First-principles data

clean W(110) surface, MoCl5 adsorbed on a full inhibitor layer of diethyl disulfide (bound by Et2S2 → 2 C2H5S*; 2.7 per nm²), less one molecule per cell,, A = 1.48 nm² per cell; r2SCAN+rVV10 (remark: the inhibitors move aside, over an unknown barrier); shortest distance from the molecule's Cl to the surface's W: 2.45 Å; shortest distance from the molecule's Mo to the surface's W: 2.72 Å; height of the precursor's Mo above the undisturbed layer's top heavy atom: -2.3 Å; net Bader charge of the adsorbed molecule: -1.98 e